Formula  System  Theory  Remark  Result
reaction Sc(SH)₃(g) + e⁻ → Sc(SH)₂⁺(g) + SH(g) + 2e⁻  -  ωB97M-V//ωB97X-D3(BJ)  not checked against measurements  thermochemical threshold energy at 0 K 10.64 eV
H_O in the TiN(111)/m-HfO₂(001)/TiN(111) stack  2.0 Å from the electrode's outer plane at interface 1, at a site bonded to 2 Hf + 1 Ti, 6.3×10¹³ per cm²  PBEsol  one site in one model  number of Bader electrons that the electrode gains from the defect 0.13; Bader charge of the H atom -0.68 e
oxygen vacancy in amorphous gallium–zinc oxide (Ga:Zn atomic ratio 2:1)  mean over sites, Fermi level at the conduction band minimum, against ½O2  HISS  a learned potential made the glass; not checked against measurements  formation energy (charge +2) 5.88 eV; formation energy (charge 0) 4.23 eV
unsupported 2-cation-layer HfO₂ (001) slab cleaved from the tetragonal P42/nmc phase  indexed on a 3.6 × 3.6 × 5.2 Å cell, with 2 H2O taken up on each face per 25 Å² cell  r²SCAN+rVV10  not checked against measurements; the film left that phase as it relaxed, and what it became depends on the search  change from the bulk in the spacing between cation layers 1 and 2 (counted from the surface, mean of both faces) -1.9 %
reaction SnCl₄(NH₃)(g) + e⁻ → SnCl₃(NH₃)⁺(g) + Cl(g) + 2e⁻  -  ωB97M-V//ωB97X-D3(BJ)  not checked against measurements  thermochemical threshold energy at 0 K 10.42 eV
S at the Σ13 (431)[1̄11] symmetric tilt grain boundary in fcc Cu  one solute atom per 0.98 nm²  RPBE  the same calculation in r2SCAN missed its lab check  segregation energy from a substitutional site in bulk Cu (negative if bound) (most stable site) -0.93 eV
hydroxylated monoclinic ZrO₂(1̄11) facet bearing 4.5 bridging OH groups per square nanometer  reaction [C6H6N]* + MoCl5 → Cl* + [C6H6N]MoCl4* at a full inhibitor layer of aniline (bound by aniline + OH* → C6H6N* + H2O; 2.3 per nm²), 1.33 nm² cell  r²SCAN+rVV10  not checked against measurements; in the adsorbed product the ligand only bridges to the surface  reaction energy (from the separated reactants to the adsorbed products) -1.91 eV
amorphous Al2O3  one Ar atom, at one cell's lowest site, centred 2.3 Å from the nearest atom of the undisturbed glass, closest contact Ar to Al 2.47 Å  r²SCAN+rVV10  not checked against measurements; a learned potential made the glass  solution energy (from the free gas, negative if bound) 1.72 eV; zero-point correction to the solution energy 0.04 eV
substitutional P impurity at a lattice site 2.2 Å beneath the (0001) surface of Ti  -  r²SCAN+rVV10 on rescaled rev-vdW-DF2 geometries  the same calculation in rev-vdW-DF2 missed its lab check on pure metals; magnetic, but relaxed without spin; run without spin, though it may be magnetic  substitution energy (P taken from gaseous PH3 minus 3/2 H2, Ti returned to solid Ti) -2.10 eV; segregation energy (from the like site 4.5 Å deep, negative if this site is favored) 0.20 eV
cubic In₂O₃  K(In) center, S6-symmetric In site, charge -2  r²SCAN  rough, as an atom is too loosely held to be harmonic  stretching force constant between K and O (the 6 nearest O) 2.5 eV/Å²
H interstitial at the SiO₂/Si₀.₇₅Ge₀.₂₅(001) interface (Si₀.₇₅Ge₀.₂₅ strained to Si)  6.8 Å into the Si0.75Ge0.25 from interface 2, bonded to 1 Ge + 1 Si at charge +1, bonded to 1 Si at charge -1  TASK  one site in one model; a metastable level in HSE06; its depth differs with its charge; the same calculation in HSE06 missed its lab check  transition level above valence band of Si0.75Ge0.25 (0/-1) 0.25 eV
amorphous Si₃N₄ with surface densities of 4.3 NH₂ and 4.3 NH per nm²  reaction N-H* + HfCp(OMe)3 → N-Hf(C5H5)(OMe)2* + MeOH (HfCp(OMe)3 = (cyclopentadienyl)trimethoxohafnium) at a full inhibitor layer of acetylacetone (enol) (bound by Hacac + NH2* → C5H7O2* + NH3; 3.4 per nm²), 1.16 nm² cell  ωB97M-V//r²SCAN+rVV10  not checked against measurements; from a constrained structure, not a true saddle; its edge-sharing tetrahedra may be unusually reactive; one patch of a glass that a learned potential made; the slab has a lower form  transition-state energy (relative to the separated reactants) 3.49 eV; activation barrier (from the adsorbed state) 4.42 eV; shift of the transition-state energy by the inhibitor (inhibited less uninhibited surface, each at its best site) 4.10 eV